DFT results

bare monoclinic ZrO2(-111), Hf atom (in Cl2Hf; bonded to 2 Cl, and to 3 O of the surface) of the adsorbed product of the step HfCl3* → HfCl2* + Cl* (earlier: HfCl4 dissociates at its bond to Cl), coverage 0.75 per nm² by r2SCAN on r2SCAN+rVV10 geometries (remark: the product may have lower forms) → ground-state Bader charge of Hf 2.46 e, Bader charge of Hf with the core hole (hole charge included) 2.54 e, ΔN_Bader of the adsorbate (core-hole state minus ground state, overestimates charge transfer) 0.56
sandwich of non-crystalline HfO2 between TiN(001) slabs (oxygen content raised by 5.2 atoms per nm²), Hf atom (bonded to 7 O at 2.02 to 2.32 Å; 3.1 Å from the defect's centre; 3.1 Å into the amorphous HfO2 from the electrode's outer plane) at Al on N's site (0.7 Å outside the electrode's outer plane) in a stack by DFT (r2SCAN) (remark: one small model of the interface; the stack has a lower, rebuilt form; includes a wider rearrangement of the stack; atoms move off their sites) → ground-state Bader charge of Hf 2.72 e, number of extra electrons on the core-ionised atom in bands within approximately 1 eV of the Fermi level 0.29
O/TiN(111) (1 ML in bulk-continuation N sites, 1/3 of the O present as OH), Hf atom (bonded to 4 Br, and to O of the surface) of intact adsorbed HfBr4, coverage = 1.08/nm2 by r2SCAN on r2SCAN+rVV10 geometries (remark: an idealized termination) → ground-state Bader charge of Hf 2.30 e, Bader charge of Hf with the core hole (hole charge included) 2.07 e, ΔN_Bader of the adsorbate (core-hole state minus ground state, overestimates charge transfer) 0.85
gold (Au) (Fm-3m), Hf_Au at the unstable stacking fault along the 1/6[11-2] slip path on (111) by DFT (r2SCAN) → Q_Bader(Hf), site nearest the fault plane 2.00 e, d_min(Hf–X) at the site nearest the fault plane, X = any neighboring atom 2.837 Å, Bader charge on Hf in the bulk-like region far from the fault 1.99 e, nearest-neighbor distance of Hf far from the fault 2.893 Å, relaxation volume Ω_rel in the bulk-like region distant from the fault 2.6 Å3
β-silicon nitride (P63/m), missing N atom adjacent to Hf replacing Si, charge +1, on the N site with 3 Si at 1.73 Å, atom: Hf with 4 N at 1.98 to 2.67 Å, part of the defect by DFT (r2SCAN) (remark: the vacancy's electrons may be shared out unevenly) → ground-state Bader charge of Hf 2.18 e
dehydrated a-SiO2 (strained, exposed Si sites, 1.4 free OH nm⁻²), Hf atom (bonded to 4 F, and to 3 O of the surface) of intact adsorbed HfF4, coverage = 0.69/nm2 by r2SCAN on r2SCAN+rVV10 geometries (remark: one small patch, and a learned potential made the glass; the surface is metastable, as it has a lower form; partly dissociated, with a bond stretched by over 18%; at best metastable, as a reacted form is lower) → ground-state Bader charge of Hf 2.74 e, Bader charge of Hf with the core hole (hole charge included) 2.97 e, ΔN_Bader of the adsorbate (core-hole state minus ground state, overestimates charge transfer) 0.34
m-hafnium dioxide, S replacing O adjacent to C replacing O, q = 0, 3-fold and 4-fold coordinated O sites, host O–Hf bond lengths 2.04–2.14 Å and 2.14–2.25 Å, respectively by DFT (r2SCAN) → net atomic charge from Bader analysis for one Hf atom 4.0 Å from the center of the defect 2.62 e, net atomic charge from Bader analysis for one O atom 4.7 Å from the center of the defect -1.34 e
hafnon (hafnium orthosilicate), silicon–oxygen divacancy, charge -2, atom: Hf with 8 O at 1.99 to 2.69 Å, 2.6 Å from the defect by DFT (r2SCAN) → ground-state Bader charge of Hf 2.69 e, change in Hf Bader charge relative to the perfect crystal -0.05 e
hydrogen-terminated silicon (111) with one hydrogen atom on each outermost silicon atom, Hf atom (in C9H24HfN3; bonded to 3 N, and to Si of the surface) of the adsorbed product of the step Si-H* + Hf(NEtMe)4 → Si-Hf(NEtMe)3* + HNEtMe, coverage = 0.87/nm2 by r2SCAN on r2SCAN+rVV10 geometries (remark: the product may have lower forms) → ground-state Bader charge of Hf 2.15 e, Bader charge of Hf with the core hole (hole charge included) 1.99 e, ΔN_Bader of the adsorbate (core-hole state minus ground state, overestimates charge transfer) 0.43
HfZrO4 (Pc), N on O's site, polar orthorhombic phase, Hf and Zr in alternate (001) planes, charge +1, on the O site with 2 Hf at 2.04 to 2.13 Å and 1 Zr at 2.17 Å, atom: Hf with 6 O at 2.03 to 2.18 Å and 1 N at 2.20 Å, 2.2 Å from the defect by DFT (r2SCAN) → ground-state Bader charge of Hf 2.59 e, change in Hf Bader charge relative to the perfect crystal -0.07 e
(2×2)-O/Ru(0001) (0.25 ML, hcp hollow), Hf atom (bonded to 4 O, and to O and Ru of the surface) of intact adsorbed Hf(OMe)4, coverage = 0.99/nm2 by r2SCAN on r2SCAN+rVV10 geometries → ground-state Bader charge of Hf 2.51 e, Bader charge of Hf with the core hole (hole charge included) 2.51 e, ΔN_Bader of the adsorbate (core-hole state minus ground state, overestimates charge transfer) 0.72
amorphous HfO2 and amorphous SiO2 between TiN(001) electrodes with 1.7 more O per nm², Hf atom (bonded to 1 H at 1.99 Å and 5 O at 2.01 to 2.31 Å; bonded to the added H; 3.6 Å into the amorphous HfO2 from the electrode's outer plane) at H on O's site (2.1 Å into the amorphous HfO2 from the electrode's outer plane) in a stack by DFT (r2SCAN) (remark: one small model of the interface) → ground-state Bader charge of Hf 2.63 e
single Hf adatom on a free-standing pristine 1T-HfS2 monolayer, as adsorbed by r2SCAN+rVV10 → q_Bader(Hf) 1.54 e, μ_Hf (Hirshfeld) 0.72 μ_B, total magnetic moment 2 μ_B, nearest-neighbor Hf–S distance 2.38 Å, shortest Hf–Hf interatomic distance 3.14 Å
pristine anatase TiO2(101), Hf atom (in C6H18HfN3; bonded to 3 N, and to 3 O of the surface) of the adsorbed product of the step Hf(NMe2)4 → Hf(NMe2)3* + NMe2*, coverage = 0.86/nm2 by r2SCAN on r2SCAN+rVV10 geometries (remark: the product may have lower forms) → ground-state Bader charge of Hf 2.52 e, Bader charge of Hf with the core hole (hole charge included) 2.56 e, ΔN_Bader of the adsorbate (core-hole state minus ground state, overestimates charge transfer) 0.44
clean (110) surface of tungsten, Hf atom (bonded to 4 Br, and to W of the surface) of intact adsorbed HfBr4, coverage = 0.88/nm2 by r2SCAN on r2SCAN+rVV10 geometries (remark: at best metastable, as a reacted form is lower) → ground-state Bader charge of Hf 1.64 e, Bader charge of Hf with the core hole (hole charge included) 1.24 e, ΔN_Bader of the adsorbate (core-hole state minus ground state, overestimates charge transfer) 1.23
Ir(111)-(2×2)-O (θ = 1/4, fcc sites), Hf atom (bonded to 4 I, and to O and 2 Ir of the surface) of intact adsorbed HfI4, coverage = 0.98/nm2 by r2SCAN on r2SCAN+rVV10 geometries (remark: partly dissociated, with a bond stretched by over 18%; at best metastable, as a reacted form is lower; a bond of the surface opens) → ground-state Bader charge of Hf 2.05 e, Bader charge of Hf with the core hole (hole charge included) 1.83 e, ΔN_Bader of the adsorbate (core-hole state minus ground state, overestimates charge transfer) 1.06
scandium trialuminide (Al3Sc) (Pm-3m), Hf solute atom at an Al lattice site, coherent TB on (111), by DFT (r2SCAN) → Q_Bader(Hf), site nearest the fault plane 0.37 e, d_min(Hf–X) at the site nearest the fault plane, X = any neighboring atom 2.843 Å, Bader charge on Hf in the bulk-like region far from the fault 0.38 e, nearest-neighbor distance of Hf far from the fault 2.877 Å, relaxation volume Ω_rel in the bulk-like region distant from the fault 11.9 Å3
H/Si0.5Ge0.5(100)-(2×1) with two H per dimer, one on each atom, Hf atom (bonded to 4 Cl and H) of intact adsorbed HfCl4, coverage = 0.82/nm2 by r2SCAN on r2SCAN+rVV10 geometries (remark: one random arrangement of the alloy; less sure, as electrons probably drifted into a level that the hole pulls down) → Bader charge of Hf with the core hole (hole charge included) 2.27 e, ΔN_Bader of the adsorbate (core-hole state minus ground state, overestimates charge transfer) 0.24
clean Ge(100)-p(2×2) with buckled dimers, Hf atom (in Cl3Hf; bonded to 3 Cl, and to 2 Ge of the surface) of the adsorbed product of the step HfCl4 → HfCl3* + Cl*, coverage = 0.78/nm2 by r2SCAN on r2SCAN+rVV10 geometries (remark: the product may have lower forms; less sure, as electrons probably drifted into a level that the hole pulls down) → Bader charge of Hf with the core hole (hole charge included) 1.81 e, ΔN_Bader of the adsorbate (core-hole state minus ground state, overestimates charge transfer) 0.83
clean (111) surface of aluminum, Hf atom (in C6H18HfN3; bonded to 3 N, and to 3 Al of the surface) of the adsorbed product of the step Hf(NMe2)4 → Hf(NMe2)3* + NMe2*, coverage = 0.91/nm2 by r2SCAN on r2SCAN+rVV10 geometries (remark: the product may have lower forms) → ground-state Bader charge of Hf 1.94 e, Bader charge of Hf with the core hole (hole charge included) 1.38 e, ΔN_Bader of the adsorbate (core-hole state minus ground state, overestimates charge transfer) 1.33
Hf/1H-MoSe2 monolayer with one upper-face Se monovacancy (one Hf atom, no substrate), adsorbed state for incidence from below by r2SCAN+rVV10 → q_Bader(Hf) 1.34 e, μ_Hf (Hirshfeld) 1.12 μ_B, total magnetic moment 4 μ_B, nearest-neighbor Hf–Se distance 2.43 Å, nearest-neighbor Hf–Mo distance 3.40 Å
added Hf atom in a-TiN, inserted into the largest voids, then relaxed, average over sites by DFT (r2SCAN) (remark: a learned potential made the glass) → q_Bader(Hf) at the lowest-barrier saddle point 1.96 e, V_Bader(Hf) at the lowest-barrier saddle point 11.7 Å3, atomic magnetic moment of Hf at the saddle of the minimum-barrier hop 0.0 μ_B, shortest interatomic distance to Hf at the saddle point of the minimum-barrier jump 2.06 Å
θ-TaN(0001), with a full layer of NH in the places of the next N, Hf atom (in Cl3Hf; bonded to 3 Cl, and to 3 N of the surface) of the adsorbed product of the step N-H* + HfCl4 → N-HfCl3* + HCl, coverage = 1.12/nm2 by r2SCAN on r2SCAN+rVV10 geometries (remark: an idealized termination; the product may have lower forms) → ground-state Bader charge of Hf 2.40 e, Bader charge of Hf with the core hole (hole charge included) 2.33 e, ΔN_Bader of the adsorbate (core-hole state minus ground state, overestimates charge transfer) 0.86
clean (111) surface of platinum, Hf atom (in Cl3Hf; bonded to 3 Cl, and to 3 Pt of the surface) of the adsorbed product of the step HfCl4 → HfCl3* + Cl*, coverage = 0.94/nm2 by r2SCAN on r2SCAN+rVV10 geometries (remark: the program warned about the relaxation's electronic state; the product may have lower forms) → ground-state Bader charge of Hf 2.20 e, Bader charge of Hf with the core hole (hole charge included) 2.04 e, ΔN_Bader of the adsorbate (core-hole state minus ground state, overestimates charge transfer) 0.92